* tetragonal Mg2CdN2(110) surface in I4/mmm, #139, 8.8 Å thick layer: DFT-r2SCAN electron affinity 3.56 eV
* tetragonal SnGe7 in P-4m2, #115, neutral Ge vacancy (site 4 of 4), supercell size: 32 atoms, chemical potential limit: Sn-rich: DFT-HSE06 (remark: doubtful: it includes the strain energy of another functional's geometry) formation energy 3.18 eV
* orthorhombic V2MoGe6 in C222, #21: DFT-PBEsol formation energy -0.25 eV/atom
* Be2HgZnS4 in Cm, (010) surface, 9.2 Å film: r2SCAN+D4 electron affinity 3.60 eV
* orthorhombic TiTaNbCo9 in Amm2, #38, neutral Co vacancy (next to 8 Co, 2 Nb and 2 Ti), cell size N_atoms = 24: DFT-r2SCAN mean outward shift of the defect site's first shell of neighbours -0.024 Å, largest shift of a host atom 0.187 Å
* BaYPd2Ga2 in P-3m1, (11-20) surface, 4.5 Å film: DFT-HSE06 (remark: doubtful: it includes the strain energy of another functional's geometry) surface energy 0.95 J/m2
* V4Co5 in I4/mmm: DFT-r2SCAN density of states within about 0.4 eV of the Fermi level 1.074 states/eV per atom
* monoclinic Sr2N2F(010) surface in C2/c, #15, 6.3 Å thick layer: DFT-PBEsol density of states within about 0.2 eV of the Fermi level 0.555 states/eV per atom